Pb1 Se5 Sn4 (C2/m), (100) facet, 12.2 Å film | SG4 (remark: doubtful: the cells may differ in a second way, such as a distortion that only some of them made, so their differences needn't come from the stated change) | VBM depth below vacuum 4.87 eV
Cl3 Fr1 Tl1, film with its surfaces parallel to the (110) planes, about 8 Å thick, with F for the outermost Cl | DFT-PBEsol | VBM depth below vacuum 6.04 eV
Ba2 Cl2 P1 Tl1 (P-6m2), (11-20) facet, 4.4 Å film | DFT-PBEsol | VBM depth below vacuum 2.90 eV
Cd2Zn3Se2Te3 (Cm), (010) surface, 6.4 Å film | DFT-HSE06 | VBM depth below vacuum 5.91 eV
Al2 In2 P1 Sb3 (Cm), (010) facet, 10.9 Å film | DFT-HSE06 | VBM depth below vacuum 5.28 eV
Mo2 S5 Se5 W3 (Cm), two-dimensional crystal, 2 layers | r2SCAN+D3(BJ)-ATM (remark: doubtful) | VBM depth below vacuum 5.25 eV
Al2PSb (I-42d), (110) surface, 8.2 Å film | DFT-HSE06 | VBM depth below vacuum 5.69 eV
Cd2HgTe3 (Cc), (010) surface, 13.8 Å film | optB88-vdW | VBM depth below vacuum 5.25 eV
CuAlSSe (Cc), (010) surface, 11.5 Å film | DFT-r2SCAN | VBM depth below vacuum 5.55 eV
Os1 Ru1 Te4 (P2/m), (110) facet, 12.8 Å film | DFT-r2SCAN | VBM depth below vacuum 4.72 eV
wurtzite-derived Mg2SbN3, (100) facet, 5.1 Å film | HSE12 | VBM depth below vacuum 5.56 eV
S4 Sb6 Te5 (C2/m), two-dimensional crystal, 2 layers | rev-vdW-DF2 | VBM depth below vacuum 5.41 eV
O2 Sr1 Tl2 (R-3m), two-dimensional crystal, 2 layers | HSE06+D3 | VBM depth below vacuum 5.45 eV
Cl1 F2 Na1 Sn1 (P2_1/m), (001) facet, 7.7 Å film | vdW-DF3-opt2 | VBM depth below vacuum 6.15 eV
Bi3 S4 Sb3 Te5 (P1), two-dimensional crystal, 2 layers | SCAN (remark: doubtful) | VBM depth below vacuum 4.77 eV
CdZn3S3Se (Cm), (010) surface, 9.8 Å film | N12-SX | VBM depth below vacuum 6.52 eV
Pt2 Se10 Sn2 Ti1, two-dimensional crystal | HSE12 | VBM depth below vacuum 6.34 eV
In2 S1 Te1 (R3m), two-dimensional crystal, 1 layer | r2SCAN+D3(BJ) (remark: doubtful) | VBM depth below vacuum 5.89 eV
Cd2 Pb4 Se5 Te1 (P-3m1), (10-10) facet, 3.7 Å film | DFT-PBEsol | VBM depth below vacuum 4.94 eV
In4 P3 Sb1 (R3m), (11-20) facet, 4.3 Å film | DFT (LDA) | VBM depth below vacuum 5.43 eV
Na1 O1 (P6_3/mmc), (11-20) facet, 9.2 Å film | DFT-HSE06 | VBM depth below vacuum 4.09 eV
Mg2 Nb2 O7 (C2/m), (110) facet, 15.5 Å film | DFT (LDA) | VBM depth below vacuum 7.48 eV
La2 O1 Se2 (Cmc2_1), (110) facet, 16.1 Å film | optPBE-vdW | VBM depth below vacuum 5.11 eV
BaAgP (P63/mmc), (11-20) surface, 8.9 Å film | DFT-HSE06 | VBM depth below vacuum 3.49 eV